Within PBE0, 4H-Ge in P63/mmc is found to have a theoretical electronic band gap of 1.21 eV.
Within DFT (PBE), ZrSiO in P4/nmm is found to have a compression modulus of 173 GPa.